First-principles data

1. ZnPbSeTe (P3m1, #156), 2D slab, 3-layer: HSE06+D3 (remark: doubtful) electron affinity 4.45 eV
2. Zn2SrF6 (P-31m, #162), (11-20)-oriented surface, 8.0 Å slab: HISS electron affinity 2.49 eV
3. ZnCs4As2 (R-3m, #166), (11-20)-oriented surface, 9.2 Å slab: DFT (PBEsol) electron affinity 2.10 eV
4. ZrNH (F-43m, #216), (110)-oriented surface, 7.0 Å slab: r2SCAN+SOC electron affinity 2.53 eV
5. AuCa2O2Br (R-3m, #166), (11-20)-oriented surface, 5.7 Å slab: r2SCAN+D4 electron affinity 1.83 eV
6. Ca2Pb (Pnma), (100) surface, 18.4 Å film: DFT (LDA) electron affinity 2.56 eV
7. Ag4SiO4 (P42/n, #86), (001)-oriented surface, 9.3 Å slab: hybrid DFT (HSE06) electron affinity 5.37 eV
8. LiScPdSn (F-43m), (110) surface, 4.6 Å film: HISS+SOC electron affinity 2.69 eV
9. YScCSe (R3m), (11-20) surface, 8.9 Å film: HISS electron affinity 2.85 eV
10. monoclinic ZrO2 (P21/c), (110) surface, 3.6 Å film: r2SCAN+D3(BJ)-ATM electron affinity 2.40 eV [measured: ZrO2 (phase not stated): electron affinity = 2.5 eV]
11. Sn2Ge3SeTe4 (R3m, #160), (11-20)-oriented surface, 4.3 Å slab: r2SCAN+rVV10 electron affinity 3.92 eV
12. TaInO4 (C2/m, #12), (001)-oriented surface, 13.2 Å slab: HSEsol electron affinity 5.57 eV
13. HgCd2Se2Te (Imm2, #44), (010)-oriented surface, 11.1 Å slab: optB86b-vdW electron affinity 4.71 eV
14. RuHfPb2O6 (I4/m, #87), (100)-oriented surface, 5.6 Å slab: HSEsol (remark: doubtful: the run may have ended in a false, metastable or unconverged electronic or spin state) electron affinity 3.78 eV
15. AuAlS2 (P2/c), (110) surface, 9.4 Å film: HISS electron affinity 4.69 eV
16. VO2 (Cmcm, #63), (110)-oriented surface, 14.0 Å slab: HSEsol (remark: doubtful: this k-mesh is coarse for a metal) electron affinity 3.61 eV
17. Cu2SiTe3 (Cc, #9), (010)-oriented surface, 12.5 Å slab: DFT (r2SCAN) electron affinity 4.96 eV
18. CrKCs2Br6 (Fm-3m, #225), (110)-oriented surface, 11.8 Å slab: hybrid DFT (HSE06) electron affinity 3.98 eV
19. MoBaO4 (P21/m, #11), (001)-oriented surface, 14.9 Å slab: DFT (r2SCAN) electron affinity 1.55 eV
20. BiLuO4 (P2/c, #13), (001)-oriented surface, 10.8 Å slab: hybrid DFT (HSE06) electron affinity 5.90 eV
21. HfTi2Se6 (P-31m), sheet, 1 layer: r2SCAN+rVV10 electron affinity 5.38 eV
22. CuGaTe2 (P3m1), (11-20) surface, 8.5 Å film: DFT (r2SCAN) electron affinity 4.02 eV
23. Y4N2STe2 (C2/m, #12), (110)-oriented surface, 11.1 Å slab: DFT (r2SCAN) electron affinity 3.11 eV
24. MnAs2F12 (P-1, #2), 2D slab, 2-layer: DFT (r2SCAN) electron affinity 5.30 eV